Simulation summary

Formula & Case & Theory & Remark & Initial-state Hf 4f binding-energy shift from the perfect crystal (one atom 2.8 Å from the defect's centre) [eV] & Initial-state Hf 4f binding-energy shift from the perfect crystal (one atom 3.0 Å from the defect's centre) [eV] & Initial-state Hf 4f binding-energy shift from the perfect crystal (one atom 3.9 Å from the defect's centre) [eV] & Initial-state Hf 4f binding-energy shift from the perfect crystal (one atom 5.1 Å from the defect's centre) [eV] \\
\hline
m-hafnia & La$_{Hf}$-v$_{O}$, charge +1, on the O site with 3 Hf at 2.04 to 2.14 Å & r2SCAN meta-GGA & such values missed their lab check, which had only other elements; the frozen core may make Hf's shifts 10 to 20% too large & 0.17 & 0.44 & -0.01 & 0.45 \\